SevenNet-0 (machine-learned potential) gives LaPtSbO6 in P-31c, #163 a formation energy of -1.80 eV per atom.